{"compound": "ZrAsF", "space_group": "P4/nmm", "method": "r2SCAN+rVV10", "net magnetic moment μ [μ_B/atom]": 0.00}